DFT results

a monoclinic As4Fe(001) slab [#12] (t_film = 9.3 Å) was studied in HSE06 hybrid DFT, where its workfunction equals 4.9 eV.

Within GGA-PBEsol, a tetragonal CaCu2P2(100) slab [#129] (t_film = 6.0 Å) is found to have a workfunction of 4.3 eV.

Within r2SCAN meta-GGA, a (10-10) film of Co3SnTa2 (about 13 Å thick, orientation given in the ordered crystal's axes, with iron in place of the outermost cobalt) (remark: doubtful) is found to have a workfunction of 4.3 eV.

a tetragonal AuBa2GeIr(110) slab [#129] (t_film = 4.3 Å) was studied in HSE06 hybrid DFT, where its workfunction equals 2.9 eV.

Within DFT-LDA, the (110) surface of WRh [P4/mmm] (11.6 Å film) is found to have a workfunction of 4.9 eV.

a cubic AsNi2(111) slab [#225] (t_film = 9.3 Å) was studied in r2SCAN meta-GGA, where its workfunction equals 4.9 eV.

a monoclinic Fe2Si4Zr3(010) slab [#12] (t_film = 7.8 Å) was studied in HSE06 hybrid DFT, where its workfunction equals 4.3 eV.

A (110) film of Zr3Te (about 10 Å thick, with S for the outermost Te) was studied in r2SCAN meta-GGA, where its workfunction equals 3.6 eV.